First-principles data

bixbyite scandium sesquioxide, Rh substituting for Sc (RhSc), Wyckoff 8a site, 6-fold coordinated by O, mean neighbour distance 2.12 Å / DD-RSH-CAM (remark: a further charge may be stable) / minimum stable charge q_min -4 e
Al7BN8 in #8, Ce substituting for B (CeB), chemically ordered alloy / r²SCAN with HSE06 band edges (remark: a charge may not be stable; the carriers may be the host's own; not checked against measurements) / minimum stable charge q_min -2 e
polar orthorhombic zirconium(IV) oxide, Re substituting for Zr (ReZr) / DD-RSH-CAM (remark: a further charge may be stable) / minimum stable charge q_min -5 e
InAl3P4 in P-43m, Mo on Al's site, an ordered alloy / r²SCAN with HSE06 band edges (remark: a further charge may be stable) / minimum stable charge q_min -1 e
cubic Dy2O3, Pd incorporated on the Dy sublattice, substitutional site 8a, coordination number 6 with O ligands, mean bond length at the site 2.28 Å / HSE06 (remark: a further charge may be stable) / minimum stable charge q_min -3 e
Ga3AlP4 in P-43m, Ta on Ga's site, an ordered alloy / r²SCAN with HSE06 band edges (remark: a charge may not be stable) / minimum stable charge q_min -1 e
Si2CN4 (silicon carbodiimide nitride) in #41, Ag substituting for Si (AgSi) / DD-RSH-CAM (remark: a further charge may be stable) / minimum stable charge q_min -3 e
rhombohedral LaAlO3 in R-3c, W on Al's site / DD-RSH-CAM (remark: a charge may not be stable) / minimum stable charge q_min -2 e